First-principles data

An O atom (neighbours Ga at 1.89 Å (which has 4 O), Ga at 1.94 Å (4 O), Zn at 2.03 Å (4 O), Zn at 2.10 Å (5 O)) in low-density amorphous InGaZnO₄ (5.24 g/cm³) (pristine, quenched model 2, 1 eV broadening, energies calibrated against the measured ZnO peak) was studied in r2SCAN with a full core hole (remark: such values missed their lab check; a learned potential made the glass), where its O K-edge XANES onset energy at σ = 0.25 Mb equals 533.25 eV, its centre of gravity of the oxygen K-edge X-ray absorption spectrum over 528–548 eV equals 538.69 eV, its E_peak (O K-edge XAS, peak 1 of 2) equals 535.9 eV and its E_peak (O K-edge XAS, 2nd of 2 peaks) equals 545.3 eV.